ScPtGa (Pnma), (001) surface, ending in Sc over Pt by r2SCAN meta-GGA => surface energy 1.7 J/m2